Simulation summary

Ti2InN [P63/mmc] | r2SCAN | ratio of the second-greatest to the greatest of the three principal plasma energies 1 | share of sunlight that a flat surface absorbs 46 % | transmittance of daylight through a film 10 nm thick 21 % | plasmonic quality −ε1/ε2 at 633 nm 0.00 | reflectance at 633 nm 53 % | contrast of the reflectance between polarisations at 633 nm 6 points
Mg9Ag11In4 [Cmmm] | r2SCAN | ratio of the second-greatest to the greatest of the three principal plasma energies 0.87 | share of sunlight that a flat surface absorbs 21 % | transmittance of daylight through a film 10 nm thick 20 % | plasmonic quality −ε1/ε2 at 633 nm 1.06 | reflectance at 633 nm 77 % | contrast of the reflectance between polarisations at 633 nm 5 points
intermetallic Nb₅Bi [Cmmm] | r2SCAN | ratio of the second-greatest to the greatest of the three principal plasma energies 0.78 | share of sunlight that a flat surface absorbs 39 % | transmittance of daylight through a film 10 nm thick 19 % | plasmonic quality −ε1/ε2 at 633 nm 0.06 | reflectance at 633 nm 60 % | contrast of the reflectance between polarisations at 633 nm 4 points
TmTaGe (thulium tantalum germanide) [P4/nmm] | r2SCAN | ratio of the second-greatest to the greatest of the three principal plasma energies 1 | share of sunlight that a flat surface absorbs 50 % | transmittance of daylight through a film 200 nm thick 0.00 % | plasmonic quality −ε1/ε2 at 555 nm 0.00 | reflectance at 555 nm 47 % | contrast of the reflectance between polarisations at 555 nm 4 points
CaAgAs (calcium silver arsenide) [P-62m] | r2SCAN (remark: only rough, in a semimetal) | ratio of the second-greatest to the greatest of the three principal plasma energies 0.58
HfSiSe [P4/nmm] | r2SCAN | ratio of the second-greatest to the greatest of the three principal plasma energies 1 | share of sunlight that a flat surface absorbs 56 % | transmittance of daylight through a film 200 nm thick 0.00 % | plasmonic quality −ε1/ε2 at 555 nm 0.00 | reflectance at 555 nm 34 % | contrast of the reflectance between polarisations at 555 nm 4 points
La₄Zn₂O (lanthanum zinc oxide) [I4/mmm] | r2SCAN | ratio of the second-greatest to the greatest of the three principal plasma energies 0.99 | share of sunlight that a flat surface absorbs 42 % | transmittance of daylight through a film 10 nm thick 23 % | plasmonic quality −ε1/ε2 at 633 nm 0.01 | reflectance at 633 nm 55 % | contrast of the reflectance between polarisations at 633 nm 2 points
MnFeB₂ (manganese iron boride) [P2₁/m] | r2SCAN | ratio of the second-greatest to the greatest of the three principal plasma energies 0.85 | share of sunlight that a flat surface absorbs 43 % | transmittance of daylight through a film 10 nm thick 24 % | plasmonic quality −ε1/ε2 at 633 nm 0.03 | reflectance at 633 nm 55 % | contrast of the reflectance between polarisations at 633 nm 11 points
intermetallic La₅Sn₂Bi₂ [Cmce] | r2SCAN | ratio of the second-greatest to the greatest of the three principal plasma energies 0.92 | share of sunlight that a flat surface absorbs 57 % | transmittance of daylight through a film 10 nm thick 33 % | plasmonic quality −ε1/ε2 at 633 nm 0.00 | reflectance at 633 nm 39 % | contrast of the reflectance between polarisations at 633 nm 2 points
ScTi2O5 [C2/c] | r2SCAN (remark: only rough, in a semimetal) | ratio of the second-greatest to the greatest of the three principal plasma energies 0.54
intermetallic Tb₅Tl₃ [I4/mcm] | r2SCAN | ratio of the second-greatest to the greatest of the three principal plasma energies 0.49 | share of sunlight that a flat surface absorbs 48 % | transmittance of daylight through a film 10 nm thick 31 % | plasmonic quality −ε1/ε2 at 250 nm 0.1573 | reflectance at 250 nm 47 % | contrast of the reflectance between polarisations at 250 nm 1 points
intermetallic YCoAl₂ [Cmcm] | r2SCAN | ratio of the second-greatest to the greatest of the three principal plasma energies 0.86 | share of sunlight that a flat surface absorbs 44 % | transmittance of daylight through a film 10 nm thick 25 % | plasmonic quality −ε1/ε2 at 633 nm 0.00 | reflectance at 633 nm 51 % | contrast of the reflectance between polarisations at 633 nm 10 points